First-principles data

When Si incorporated on the Al sublattice in AlInP2 in P-4m2, #115 (1 of 8 replaced) is calculated with PBE (remark: doubtful), the net magnetic moment of the simulation cell (spin only) is 0.006 μB and the maximum local spin moment is 0.000 μB.
We ran PBE on a neutral Si vacancy in Ge2SiN4 in Cc, #9 (supercell size: 28 atoms) and found that its net magnetic moment of the simulation cell (spin only) is 4 μB and its maximum local spin moment is 0.257 μB.
We ran LDA on Si incorporated on the Ga sublattice in a sheet of gallium(II) selenide (GaSe) (1 of 18 replaced) (remark: doubtful) and found that its net magnetic moment of the simulation cell (spin only) is 0.125 μB and its maximum local spin moment is 0.013 μB.
When a neutral In antisite on the As site in InNi6As in P4/mmm, #123 (supercell size: 32 atoms) is calculated with WC (remark: doubtful), the net magnetic moment of the simulation cell (spin only) is 0.033 μB.
When a neutral O vacancy in rutile titania in P42/mnm, #136 (supercell size: 24 atoms) is calculated with PBEsol (remark: doubtful: the run may have ended in a false, metastable or unconverged electronic or spin state), the net magnetic moment of the simulation cell (spin only) is 0.009 μB and the maximum local spin moment is 0.004 μB.
We ran rVV10 on a neutral Pb antisite on the P site in CdPbPF in P4/nmm, #129 (supercell size: 32 atoms) (remark: doubtful) and found that its net magnetic moment of the simulation cell (spin only) is 0.184 μB and its maximum local spin moment is 0.031 μB.
We ran r2SCAN on In incorporated on the Si sublattice (site 3 of 3) in TiSiC2 in P3m1, #156 (doped with 16.7% indium) (remark: doubtful) and found that its net magnetic moment of the simulation cell (spin only) is 0.306 μB and its maximum local spin moment is 0.157 μB.
When Zn incorporated on the Ga sublattice (site 1 of 4) in Ga4Se3S in P3m1, #156 (1 of 16 replaced) is calculated with PBE+D3(BJ) (remark: doubtful: the moment doesn't fit the electron count, so bands are partly filled on this k-mesh), the net magnetic moment of the simulation cell (spin only) is 0.555 μB and the maximum local spin moment is 0.027 μB.
We ran PBE on Sb substituting for Ge (site 2 of 2) in GeSi2N4 in Pm (1 in 4) and found that its net magnetic moment of the simulation cell (spin only) is 1 μB and its maximum local spin moment is 0.187 μB.
We ran r2SCAN on a neutral Al antisite on the P site in wurtzite aluminium phosphide in P63mc, #186 (supercell size: 36 atoms) and found that its net magnetic moment of the simulation cell (spin only) is 1.999 μB and its maximum local spin moment is 0.183 μB.
We ran AM05 on N incorporated on the O sublattice in α-gallia (doped with 4.17% nitrogen) and found that its net magnetic moment of the simulation cell (spin only) is 0.999 μB and its maximum local spin moment is 0.503 μB.
We ran PBEsol on a neutral Hf vacancy (site 1 of 2) in Hf3ZrO8 in I-42m (24-atom cell) (remark: doubtful: the moment doesn't fit the electron count, so bands are partly filled on this k-mesh) and found that its net magnetic moment of the simulation cell (spin only) is 1.768 μB and its maximum local spin moment is 0.332 μB.